{"formula": "Lu-substituted polar orthorhombic ZrO₂ with Lu on 6.25% of cation sites and 1.56% of the O sites vacant to compensate it", "case": "(001) film, +2% epitaxial strain, one Zr₃₀Lu₂O₆₃ SQS supercell", "xc": "DFT-r2SCAN", "remark": "not checked against measurements", "mean static permittivity (at fixed strain)": 28.2, "static permittivity normal to the film (at fixed strain)": 30.2, "mean optical permittivity": 4.94, "static permittivity along the long axis a (at fixed strain)": 22.4, "static permittivity along b (at fixed strain)": 32.0, "static permittivity along the polar axis c (at fixed strain)": 30.2}
{"formula": "a-Al₂O₃ with a surface OH coverage of 7.2 per nm²", "case": "reaction MoOF4 → MoOF3* + F* at a full inhibitor layer of aniline (bound by aniline + OH* → C6H6N* + H2O; 4.5 per nm²), 1.11 nm² supercell", "xc": "r2SCAN+rVV10", "remark": "not checked against measurements; from a constrained structure, not a true saddle; one patch of a glass that a learned potential made; the slab has a lower form; the top may be a constrained point on the way into the layer", "transition-state energy (relative to the separated reactants) [eV]": 0.57, "shift of the transition-state energy by the inhibitor (inhibited less uninhibited surface, each at its best site) [eV]": 1.26}
{"formula": "the reaction CF3C(O)2CHC(CF3)O* → hfac* + O* on Ir(211)", "case": "hfac: hexafluoroacetylacetonate", "xc": "harmonic transition-state theory on RPBE//rev-vdW-DF2", "log10 of the forward rate constant in s⁻¹ (200 °C)": 2.0, "log10 of the forward rate constant in s⁻¹ (300 °C)": 4.0, "log10 of the forward rate constant in s⁻¹ (400 °C)": 5.4, "log10 of the backward rate constant in s⁻¹ (300 °C, per site at unit coverages)": -8.0}
{"formula": "cyclo-C(CCH)CHCHCHCH adsorption structure on IrAl(110) with Al/Ir surface termination", "xc": "rev-vdW-DF2", "remark": "this method missed its lab check", "formation energy (against CH4(g) and H2(g)) [eV]": 7.72}